Calculated properties

* ZrHfO4 (space group P-1), B dopant on a Hf site (B_{Hf}), alloy with ordered site occupancies: r2SCAN shortest B–O separation, defect charge +3 1.40 Å, displacement of B from the lattice site in charge state +3 1.25 Å, shortest B–O separation, defect charge 0 1.37 Å, displacement of B from the lattice site in charge state 0 1.29 Å
* interstitial H in amorphous In-Ga-Zn oxide (In:Ga:Zn = 2:1:1), mean over 8 sites with 3 In around the hydroxyl's O: HSE06 (remark: a learned potential made the glass; not checked against measurements) lowest single-hop oxygen-to-oxygen proton migration barrier, charge +1 0.75 eV
* dried amorphous SiO2, with strained, exposed Si and 1.4 free OH per nm², C atom (in C4H8O; bonded to 3 H and C) of reacted butanal (inserted into a surface Si-O bond), coverage 0.69 per nm²: PBEsol ΔSCF on r2SCAN+rVV10 geometries (remark: its lab check passed, but had no case like this; one small patch, and a learned potential made the glass; the surface is metastable, as it has a lower form; other products may be lower) binding energy Eb of the carbon 1s level with respect to the vacuum level of the surface without adsorbates (calibrated to one measured line) 290.24 eV
* the second intermediate in the aqueous oxidation of the Ge-Si bond of GeH(SiH3)(OH)-SiH3 (a cluster model of SiGe) by H2O2, 3 further explicit waters, etchant at 1 mol/L, multistep oxidation; at this point: with the bond broken and nothing in its place: ωB97M-V/SMD//B3LYP-D4 central Ge atomic charge (IAO) 0.02 e, IAO partial charge of the leaving silicon atom 1.01 e